Computed values

MgCp2 adsorbed on Ru(0001), with a full layer of H in fcc hollows, molecular adsorption, coverage 0.99 nm⁻² by r2SCAN+rVV10 -> net Bader charge of the adsorbate 0.06 e, adsorbate-induced work function change -0.42 eV